With TASK, we obtain for In substituting for Al close to the interface between amorphous Al2O3 and bixbyite In2O3(001) (a-Al2O3 side, 1.4 Å from interface 1, site with 4 O nearest neighbors) (remark: one site in one model; shallow levels aren't counted) a stable charge state across the band gap of bixbyite In2O3 of 0.00 e.